formula & space group & theory & remark & highest optical phonon frequency at Γ [cm-1] \\
\hline
HfTa3O8 & P4/mmm & GGA-PBE & without LO-TO splitting & 634 \\